| compound | symmetry | system | method | result |
|---|---|---|---|---|
| orthorhombic intermetallic MgIr$_{2}$Zn$_{3}$ | #65 | 193Ir Mössbauer spectrum | r2SCAN | Ir quadrupole splitting -1.49 mm/s; principal EFG component V$_{zz}$ at the Ir site -9.40 ×10²¹ V/m²; electric field gradient asymmetry η at the iridium nucleus 0.39 |
| hexagonal intermetallic ZrAu$_{2}$ | #191 | 197Au Mössbauer spectrum | r2SCAN | Au quadrupole splitting 2.63 mm/s; principal EFG component V$_{zz}$ at the Au site 24.8 ×10²¹ V/m²; electric field gradient asymmetry η at the gold nucleus 0.00 |
| BaAu2Si2 | Fddd | 197Au Mössbauer spectrum | r2SCAN | Au quadrupole splitting 4.11 mm/s; principal EFG component V$_{zz}$ at the Au site 37.3 ×10²¹ V/m²; electric field gradient asymmetry η at the gold nucleus 0.49 |
| tetragonal intermetallic LaMg$_{8}$Ir$_{4}$ | #139 | 193Ir Mössbauer spectrum | r2SCAN | Ir quadrupole splitting -6.39 mm/s; principal EFG component V$_{zz}$ at the Ir site -41.4 ×10²¹ V/m²; electric field gradient asymmetry η at the iridium nucleus 0.08 |
| tetragonal intermetallic IrPd$_{4}$Al$_{5}$ | #123 | 193Ir Mössbauer spectrum | r2SCAN | Ir quadrupole splitting 0.06 mm/s |
| tetragonal intermetallic Zr$_{2}$IrAu | #123 | 193Ir Mössbauer spectrum | r2SCAN | Ir quadrupole splitting -0.64 mm/s; principal EFG component V$_{zz}$ at the Ir site -4.16 ×10²¹ V/m²; electric field gradient asymmetry η at the iridium nucleus 0.00 |
| rhombohedral intermetallic LaMg$_{2}$Au$_{2}$Sn$_{2}$ | #166 | 197Au Mössbauer spectrum | r2SCAN | Au quadrupole splitting 0.41 mm/s; principal EFG component V$_{zz}$ at the Au site 3.85 ×10²¹ V/m²; electric field gradient asymmetry η at the gold nucleus 0.00 |
| LaAuSn | P63/mmc | 197Au Mössbauer spectrum | r2SCAN | Au quadrupole splitting 3.88 mm/s; principal EFG component V$_{zz}$ at the Au site 36.6 ×10²¹ V/m²; electric field gradient asymmetry η at the gold nucleus 0.00 |
| orthorhombic manganese iridium oxide (MnIrO$_{4}$) | #65 | 193Ir Mössbauer spectrum | r2SCAN | Ir quadrupole splitting 3.62 mm/s; principal EFG component V$_{zz}$ at the Ir site 21.7 ×10²¹ V/m²; electric field gradient asymmetry η at the iridium nucleus 0.71 |
| monoclinic intermetallic Ca$_{3}$AuAl$_{3}$ | #12 | 197Au Mössbauer spectrum | r2SCAN | Au quadrupole splitting 1.81 mm/s; principal EFG component V$_{zz}$ at the Au site 17.0 ×10²¹ V/m²; electric field gradient asymmetry η at the gold nucleus 0.11 |
| orthorhombic lanthanum iridium germanide (La$_{2}$IrGe$_{3}$) | #25 | 193Ir Mössbauer spectrum | r2SCAN | Ir quadrupole splitting 5.32 mm/s; principal EFG component V$_{zz}$ at the Ir site 34.2 ×10²¹ V/m²; electric field gradient asymmetry η at the iridium nucleus 0.26 |
| Sc2Pd8Au | C2/m | 197Au Mössbauer spectrum | r2SCAN | Au quadrupole splitting -0.46 mm/s; principal EFG component V$_{zz}$ at the Au site -3.78 ×10²¹ V/m²; electric field gradient asymmetry η at the gold nucleus 0.93 |